WMoO6 in P21, +1.5% uniaxial strain along [100]; r²SCAN; a-axis lattice constant: 3.991 Å; ρ: 5.644 g/cm^3; ⟨dNN⟩: 1.783 Å; shortest bond length from W to its first coordination sphere: 1.761 Å; first-shell W bond distance (max.): 2.234 Å
PtBi (platinum monobismuthide) in P63/mmc, no. 194, fixed PtSn cell; GGA-PBE (remark: without LO-TO splitting); highest Γ-point phonon frequency: 186 cm⁻¹